Formula, Symmetry, Theory, Remark, Ratio of bulk to shear moduli (K/G), P-wave velocity VP [km/s], Transverse elastic wave velocity vt [km/s], Average acoustic velocity [km/s], θD [K], Minimum lattice thermal conductivity [W/(m K)]
tetragonal AsSiZr4, "P4/mcc, #124", r2SCAN meta-GGA, "metallic, and in good metals electrons carry most of the heat", 1.38, 6.26, 3.80, 4.20, 464, 1.1
monoclinic CrO5Sb, "C2/c, #15", r2SCAN+U, -, 2.07, 5.07, 2.75, 3.07, 381, 1.0
monoclinic Sn5Te7, "C2/m, #12", r2SCAN+rVV10, "metallic, and in good metals electrons carry most of the heat", 2.35, 2.78, 1.45, 1.62, 151, 0.31
monoclinic CaH2O7P2, "C2/c, #15", r2SCAN meta-GGA, -, 1.84, 5.91, 3.32, 3.69, 481, 1.3
thiospinel Co2S4Zn, -, r2SCAN meta-GGA, -, 1.86, 6.53, 3.66, 4.07, 484, 1.2
rhombohedral HfP2S6, "R3, #146", r2SCAN+rVV10, -, 1.43, 3.48, 2.09, 2.32, 241, 0.52
monoclinic MoPd6Pt2, "C2/m, #12", r2SCAN meta-GGA, "metallic, and in good metals electrons carry most of the heat", 2.72, 4.84, 2.41, 2.70, 326, 0.89
triclinic CuO4W, "P-1, #2", r2SCAN meta-GGA, -, 2.69, 4.31, 2.15, 2.41, 296, 0.82
tetragonal Au3La2MgZn4, "P-4m2, #115", r2SCAN meta-GGA, "metallic, and in good metals electrons carry most of the heat", 3.99, 3.47, 1.50, 1.70, 183, 0.47
monoclinic Ba2Ca4Sr3, "C2/m, #12", r2SCAN meta-GGA, "metallic, and in good metals electrons carry most of the heat", 2.36, 2.83, 1.47, 1.65, 131, 0.23
rhombohedral Co8Ga3GeTi4, "R-3m, #166", r2SCAN meta-GGA, "metallic, and in good metals electrons carry most of the heat", 1.85, 6.26, 3.50, 3.90, 504, 1.4
hexagonal CCo3CuLa, "P6/mmm, #191", r2SCAN meta-GGA, "metallic, and in good metals electrons carry most of the heat", 2.01, 5.44, 2.97, 3.32, 424, 1.2